{"formula": "Pt3Ca4", "sg": "R-3m", "xc": "PBEsol", "remark": "without LO-TO splitting", "highest Γ-point phonon frequency [cm^-1]": 228}